DFT results

formula, space group, system, theory, remark, result
gaseous Sc(NCO)3, -, name: tris(isocyanato)scandium, ωB97M-V//ωB97X-D3(BJ), -, Sc 3d character of the excess-electron orbital in the relaxed anion 56 %; Sc 4s character of the excess-electron orbital in the relaxed anion 28 %; proportion of the additional electron's orbital in the relaxed negative ion not described by the free atoms' occupied shells 16 %; RMS orbital radius of the additional electron in the relaxed negative ion 1.6 angstrom
amorphous In-Ga-Zn oxide (In:Ga:Zn = 3:1:1), -, "O atom (bonded to 2 In, 1 Ga and 1 Zn; to 2 In and 1 Zn without the defect; 1.64 Å from the defect) at an O vacancy holding one H (charge -1; as H on metal; the missing O was bonded to 2 In and 1 Zn; nearest metals Ga at 1.1 Å, Zn at 1.8 Å, Zn at 2.0 Å, In at 3.3 Å and Zn at 3.4 Å)", r²SCAN, "such values missed their lab check; a learned potential made the glass; it may ionize in a larger cell; metals trap two of the electrons, and in HSE06 such forms are almost never as stable as charge +1", ¹⁷O quadrupolar coupling constant C_Q -2.66 MHz; EFG asymmetry parameter η 0.46
β-Ga2O3, #12, "native gallium interstitial, charge +1, atom: O with 4 Ga at 1.93 to 2.12 Å, 2.0 Å from the defect", r2SCAN ΔSCF, such values missed their lab check, "ΔEB(O 1s) relative to the same site in the perfect lattice 0.89 eV; O 1s XPS chemical shift vs. the mean of all oxygen sites in the defect-free crystal 0.66 eV; O 1s BE shift due to initial-state effects, relative to the same lattice site in the pristine bulk 1.20 eV; final-state term of the O 1s CLS (referenced to the equivalent site in the defect-free bulk) -0.31 eV"
amorphous In-Ga-Zn oxide (In:Ga:Zn = 1:1:2), -, "Zn atom (neighbours O at 1.93, 1.94 and 2.23 Å; nearest metal Zn at 2.61 Å; 1.74 Å from the defect) with the most spin in its sphere at an O vacancy (charge +1; the missing O was bonded to 1 In, 1 Ga and 2 Zn; nearest metals Zn at 1.7 Å, Zn at 2.0 Å, In at 2.3 Å, Ga at 2.9 Å and Ga at 3.7 Å)", HSE06 on r2SCAN geometries, not checked against measurements; a learned potential made the glass; the isotropic part lacks core polarization; this form is never the stable one in HSE06, ⁶⁷Zn Fermi contact coupling constant 371 MHz; smallest-magnitude principal value of the ⁶⁷Zn hyperfine tensor 358 MHz; intermediate-magnitude principal value of the ⁶⁷Zn hyperfine tensor 361 MHz; largest-magnitude principal value of the ⁶⁷Zn hyperfine tensor 394 MHz